DFT results

r²SCAN's bands fitted to HSE06's (with spin-orbit coupling) predicts that In2ZnGeN4 [Pc, #7] (temperature: 600, bands: hse06, carriers: holes, doping: 19) has a band-gap energy of the bands employed, from HSE06 with spin-orbit coupling (SOC) of 1.63 eV.